DFT-r2SCAN predicts that Cd substituting for Cu in stannite Cu2HgSnSe4 [I-42m] (1 in 8) has a substitution energy of -0.22 eV.